First-principles data

According to r2SCAN meta-GGA, triclinic Ag9GaS6 in P1, #1 has a hole effective mass along a direction 19° from [110] of 0.97 m_0, a hole effective mass along a direction 5° from [1−10] of 1.4 m_0 and a hole eff. mass (18° from ab-plane normal) of 2.0 m_0. At the r2SCAN shifted to the HSE06 gap level, monoclinic Ac2MgSnO6 in P21/c, #14 shows a RI at 589 nm (close to the ab-plane normal) of 2.00, a refractive index along the b axis at 589 nm of 2.01 and a refractive index at 589 nm for light polarized at 8° to a of 2.02. At the r2SCAN meta-GGA level, MgPd in P4/mmm shows a closest Mg–Pd contact distance of 2.73 angstrom. According to r2SCAN meta-GGA, tetragonal Pd9Al2Sn in P4/mmm, #123 has a calculated VBM–CBM gap of 0.00 eV. At the r2SCAN+rVV10 level, tetragonal TlGaTe2 in I4/mcm, #140 shows a ⟨q_Bader⟩(Tl) of 0.49 e, a ⟨q_Bader⟩(Ga) of 0.70 e and a ⟨q_Bader⟩(Te) of -0.59 e. According to r2SCAN+rVV10, monoclinic Fr3GeS3 in C2/m, #12 has a Ge-site Vzz of -2.89 ×10²¹ V/m², an asymmetry parameter of the electric field gradient at Ge of 0.07, a size of the Ge NMR quadrupolar coupling CQ of 13.7 MHz and a highest Ge NQR frequency of 2.28 MHz. At the r2SCAN+U+rVV10 level, trigonal Ti3TeI4Br3 in P3m1, #156 shows an enthalpy of formation of -1.07 eV per atom. At the r2SCAN meta-GGA level, rhombohedral Ca3SbO6 in R-3, #148 (remark: metallic, and in good metals electrons carry most of the heat) shows a bulk/shear modulus ratio of 2.74, a compressional wave velocity of 6.37 km/s, a speed of sound (transverse waves) of 3.15 km/s, an average speed of sound of 3.54 km/s, a θ_Debye of 433 K and a minimum phonon thermal conductivity of 1.2 W/(m K).